Computed values

| formula | space group | case | method | remark | result |
|---|---|---|---|---|---|
| orthorhombic CNRb | Pmmn, #59 | - | DFT-PBEsol | - | lowest Γ-point phonon frequency excluding acoustic modes (imaginary reported as negative) 37.60 1/cm; relative permittivity ε<sub>r</sub> (electronic contribution, averaged over directions) 2.114; polarization-averaged long-wavelength refractive index 1.454 |
| Hf2ZnCd | P4/mmm | - | PET-MAD-S 1.6 (machine-learned potential) | doubtful: it relaxed to a cell whose proportions differ from the given one's by over 8% | lowest Γ-point phonon frequency excluding acoustic modes (imaginary reported as negative) 84.52 1/cm |
| HgCd3S4 | R3m | on the lattice of HgZn3S4 | DFT (r2SCAN) | - | lowest Γ-point phonon frequency excluding acoustic modes (imaginary reported as negative) -38.74 1/cm |
| VFeCoSi | F-43m | - | MACE-MPA-0 (machine-learned potential) | - | lowest Γ-point phonon frequency excluding acoustic modes (imaginary reported as negative) 200.1 1/cm |